## clean Al(111), surface Al atom (bonded to 9 Al, and to Ti of the adsorbate; 0.1 Å below the adsorbate-free surface's top heavy atom; one of 2 alike) beside the adsorbed product of the step TiCl4 → TiCl3* + Cl*, areal coverage of 0.91 per square nanometer
r2SCAN ΔSCF on r2SCAN+rVV10 geometries results
remark: its lab check passed, but had no case like this; the product may have lower forms
Al 2p3/2 binding energy (referenced to the Fermi level, calibrated to one measured line): 72.36 eV
Al 2p3/2 relative binding energy (substrate line set to zero): -0.29 eV
Al 2p3/2 XPS shift due to initial-state effects, measured from the substrate's own peak: -0.34 eV
final-state component of the Al 2p3/2 CLS (referenced to the substrate line): 0.05 eV

## CH3CHI adsorbed on the Ru(0001) surface at an ethylbenzene precoverage of 1.3 nm⁻², 1.59 nm² cell, PhEt: ethylbenzene
rev-vdW-DF2 results
remark: an adsorbed state may be short-lived
adsorbate net charge from Bader charge analysis: -0.11 e
ΔWF on adsorption: 0.01 eV
highest adsorbate normal-mode frequency (harmonic approximation): 3025 cm-1

## anatase TiO2 (I41/amd), migration of the Pd interstitial, path: the lowest for long-range travel, charge +2
HSE06 results
remark: not checked against measurements
lowest principal value of the migration dipole tensor, P_saddle − ⟨P_ground⟩ with the ground state averaged over its orientations (positive when it dilates the lattice): -3.8 eV
second-largest eigenvalue of the migration dipole tensor P_sad − ⟨P_gs⟩, ground state averaged over its orientations, positive sign for dilation: 4.5 eV
largest principal value of the saddle-point elastic dipole tensor relative to the orientationally averaged ground-state dipole tensor (positive for lattice expansion): 10.5 eV

## hydroxylated wurtzite ZnO(0001), with 5.6 bridging OH per nm², etch step *Zn + *OH + HF(g) + H2O(g) → *Zn-F + H2O(g) + H2O(g) (HF turning OH into H2O, with H2O as the proton's relay), 1.08 nm² cell
HSE06-D3(BJ)//r2SCAN+rVV10 results
remark: not checked against measurements; a better way to the gas may need less; other bonds change too; the polar slab has an unscreened field
desorption energy E_des of both gas-phase products: 2.52 eV